Calculated properties

LDA predicts that a nanosheet of orthorhombic InSb3S6 (space group Cmc2_1, #36) (2 layers thick) has an average electron effective mass of 0.28 m₀.

r²SCAN predicts that a neutral indium vacancy (13-fold site) in tetragonal intermetallic Zr4MoIn3 (space group P4/mmm, #123) (32-atom supercell) has a mean outward displacement of first-shell atoms from the defect site of -0.045 Å and a largest host-atom relaxation distance of 0.177 Å.

r²SCAN+D4 gives the (110) facet of monoclinic Na5Cl4Br (space group C2/m, #12) (15.1 Å slab) an IP of 6.6 eV.

optB88-vdW gives a molybdenum substitutional on iridium in L12 TiIr3 (1-in-24 replacement) an electronic density of states near the Fermi level (within about 0.4 eV) of 0.758 states/eV per atom.

WC predicts that Al2S2Se (space group I41md) has an average electron effective mass of 0.38 m₀.

PBEsol predicts that a chlorine substitutional on fluorine in rhombohedral LiOsF6 (lithium osmium fluoride) (space group R-3, #148) (x_Cl = 4.17%) has a net magnetic moment of the simulation cell (spin only) of 12 Bohr magnetons and a largest local magnetic moment (spin contribution) of 1.582 Bohr magnetons.

r²SCAN predicts that a nanosheet of HfPtS3Se (remark: doubtful) has an IP of 6.4 eV.

r²SCAN gives a neutral tin vacancy (site 2 of 2) in monoclinic Cd3ZnSn2O8 (cadmium zinc tin oxide) (space group Pm, #6) (28-atom supercell) a calculated largest eigenvalue gap in the neighborhood of the Fermi level of 0.461 eV and a calculated E_gap (HOMO-LUMO) of 0.000 eV.

HSE06@PBE gives a neutral P-on-As antisite (site 1 of 3) in Al4PAs3 (space group R3m) (32-atom cell) a calculated largest eigenvalue gap in the neighborhood of the Fermi level of 2.041 eV and a calculated E_gap (HOMO-LUMO) of 2.041 eV.

HSE06 gives a tellurium substitutional on sulfur (site 2 of 3) in hexagonal La3CuSiS7 (space group P6_3, #173) (1-in-14 replacement) (remark: doubtful: it includes the strain energy of another functional's geometry) a substitution energy E_sub of 1.5 eV.

TASK predicts that monoclinic TaMo4S10 (tantalum molybdenum sulfide) (space group Cm, #8) has an electronic density of states near the Fermi level (within about 0.4 eV) of 0.199 states/eV per atom.

HSE06 gives neutral antisite palladium on the antimony sublattice (site 2 of 3) in tetragonal Sr2CaPd3Sb4 (strontium calcium palladium antimonide) (space group P-4m2, #115) (30-atom cell, chemical potentials of the pure elements) (remark: doubtful: it includes the strain energy of another functional's geometry) a defect formation enthalpy ΔH_f of 0.2 eV.

HSE12+SOC gives Sc2GaAl3N6 (space group P4mm) a calculated largest eigenvalue gap in the neighborhood of the Fermi level of 2.252 eV and a calculated E_gap (HOMO-LUMO) of 2.252 eV.

HSE06 predicts that the (010) surface of Ba3MoO6 (space group C2/m) (6.0 Å film) has a calculated bandgap energy of 3.6 eV.

PET-OMAD-S (machine-learned potential) gives the (110) facet of cubic intermetallic TiIrCuAl (space group F-43m, #216) (6.4 Å slab) a γ_surf of 1.8 J/m².

HSE12s predicts that the (10-10) facet of hexagonal NbMnAs (niobium manganese arsenide) (space group P-62m, #189) (16.7 Å slab) (remark: not the ground state) has a net magnetization of 1.2 μB/atom.

PBEsol gives In5P2As2Sb (space group Cm) a Debye temperature (elastic) of 245.7 K.

r²SCAN+D3(BJ) gives a tellurium substitutional on iodine in a sheet of LaPtI (lanthanum platinum iodide) (1-in-8 replacement) (remark: doubtful) an E_vac − E_CBM of 4.9 eV.

rVV10 gives a sheet of Hf2TaSSe5 (space group Cm) (1 layer) a calculated bandgap energy of 0.0 eV.

PBEsol gives tetragonal intermetallic Mn3CoNi4Al8 (space group I4/mmm, #139) a net magnetization of 0.3 μB/atom.

r²SCAN predicts that a neutral oxygen vacancy (site 2 of 2) in monoclinic La2NiGaO6 (lanthanum nickel gallium oxide) (space group C2/m, #12) (40-atom supercell) has a largest local magnetic moment (spin contribution) of 1.585 Bohr magnetons.

HSEsol predicts that the (100) facet of monoclinic RbO2F2 (space group C2/m, #12) (6.7 Å slab) has an E_vac − E_F of 6.8 eV.

PBEsol predicts that a nitrogen substitutional on oxygen (6-fold site) in tetragonal strontium titanate (space group I4/mcm, #140) (1-in-24 replacement) has a net magnetic moment of the simulation cell (spin only) of 1 Bohr magnetons and a largest local magnetic moment (spin contribution) of 0.432 Bohr magnetons.

PET-OMAD-S (machine-learned potential) predicts that neutral antisite palladium on the gallium sublattice (4-fold site) in rhombohedral intermetallic BaPtPd2Ga4 (space group R-3m, #166) (32-atom cell, chemical potentials of the pure elements) has a defect formation enthalpy ΔH_f of 0.4 eV.

mBEEF predicts that neutral antisite tellurium on the silver sublattice (5-fold site) in monoclinic Ag3TeS3 (space group P2_1/m, #11) (28-atom cell, chemical potentials of the pure elements) (remark: doubtful: it includes the strain energy of another functional's geometry) has a defect formation enthalpy ΔH_f of 1.0 eV.

r²SCAN predicts that rhombohedral Li4Pt3Si (lithium platinum silicide) (space group R32, #155) has an electronic density of states near the Fermi level (within about 0.4 eV) of 0.244 states/eV per atom.

HSE06 predicts that monoclinic Sr3CaIr2Au2In8 (space group Cm, #8) has a formation energy of -0.5 eV per atom.

PBEsol predicts that a germanium substitutional on antimony in orthorhombic Cs4Au2AsSb (space group Amm2, #38) (1-in-4 replacement) has a net magnetic moment of the simulation cell (spin only) of 1 Bohr magnetons and a largest local magnetic moment (spin contribution) of 0.192 Bohr magnetons.

r²SCAN gives a neutral mercury vacancy (site 1 of 2) in trigonal MgHg2Zn5S8 (magnesium mercury zinc sulfide) (space group P3m1, #156) (48-atom supercell) a calculated largest eigenvalue gap in the neighborhood of the Fermi level of 1.146 eV and a calculated E_gap (HOMO-LUMO) of 0.000 eV.

r²SCAN predicts that rhombohedral intermetallic ZrFeNi3Pd (space group R3m, #160) has an average volume per atom of 14 Å^3/atom.

r²SCAN+rVV10 predicts that orthorhombic ZrTi2VN4 (zirconium titanium vanadium nitride) (space group F222, #22) has an electronic density of states near the Fermi level (within about 0.4 eV) of 0.388 states/eV per atom and a largest local magnetic moment (spin contribution) of 1.751 Bohr magnetons.

mBEEF gives tetragonal W2Mn4GeSi (space group P4/mmm, #123) an electronic density of states near the Fermi level (within about 0.4 eV) of 0.360 states/eV per atom.